Computed values

crystal & case & functional & mean Bader charge on 3 O atoms at 1.9 Å from the defect centre [e] & Bader effective charge of an individual O atom at a distance of 2.0 Å from the defect center [e] & mean Bader charge on 2 Si atoms at 2.3 Å from the defect centre [e] & Bader effective charge of an individual Si atom at a distance of 3.2 Å from the defect center [e] & Bader effective charge of an individual Si atom at a distance of 3.3 Å from the defect center [e] & Bader effective charge of an individual O atom at a distance of 3.6 Å from the defect center [e] \\
\hline
alpha-quartz SiO$_{2}$ & Si$_\text{i}$ center, charge +4 & DFT-r2SCAN & -1.59 & -1.60 & 3.20 & 3.23 & 3.23 & -1.60 \\